Calculated properties

DFT (PBEsol) gives a Cr adatom on Rh(110) a closest Rh separation at the energetically most favourable adsorption site of 2.41 Å, a z_ad − z_top(clean) at the lowest-energy site of 1.16 Å, a net Bader charge at the lowest-energy adsorption site of 0.70 e and an absolute value of the Hirshfeld-projected spin moment on the adatom, most stable site of 3.05 Bohr magnetons.